Simulation summary

At the r²SCAN-D4/SMD//B3LYP-D4 level, the aqueous cleavage of the Si-C bond of SiF3-CH2Cl (a cluster model of a low-k film, as made or after a plasma) by HF2⁻ (explicit solvation by 3 further H2O, 1 mol dm⁻³ etchant, by an associative mechanism) (remark: this method missed its lab check; no saddle was found, so a constrained structure stands in for it) shows a Gibbs energy of the first transition state relative to the separated reactants (Si-F forms, 25 °C) of 26.0 kJ/mol. According to r²SCAN+rVV10//rev-vdW-DF2, the reaction SiH2Cl2* → SiHCl2* + H* on Co/Si-terminated CoSi(100) precovered with 8.5 Cl per nm² (1.17 nm² cell) (remark: the same calculation in rev-vdW-DF2 missed its lab check on clean surfaces' barriers; the surface itself rearranges; the energy of spin polarization is rev-vdW-DF2's; getting through the layer probably has a higher barrier; the slab's lower magnetic state isn't used) has a reverse activation barrier from the separately adsorbed products of 0.02 eV. At the r²SCAN+rVV10 level, vacancy-compensated Ca-doped Pca2₁ Hf0.5Zr0.5O2, Ca on 6.25% of cation sites and vacancies on 3.12% of O sites (Hf15Zr15Ca2O62 SQS supercell, one configuration, matched to the polar phase's (111) plane at +2% biaxial strain, own lowest-energy orientation) (remark: not checked against measurements) shows a shortest edge of the pseudocubic cell of 5.089 Å, a middle edge of the pseudocubic cell of 5.134 Å and a longest edge of the pseudocubic cell of 5.288 Å. According to LAK on r²SCAN geometries, an O atom (bonded to 1 In and 2 Ga; 3.88 Å from the defect) at interstitial H (charge +1; as a hydroxyl; nearest metals Ga at 2.5 Å, In at 2.7 Å, In at 2.9 Å, Zn at 3.1 Å and Ga at 3.1 Å) in a-InGaZnO (In:Ga:Zn = 2:3:1) (remark: such values missed their lab check; a learned potential made the glass) has a quadrupole coupling C_Q of ¹⁷O of 3.88 MHz.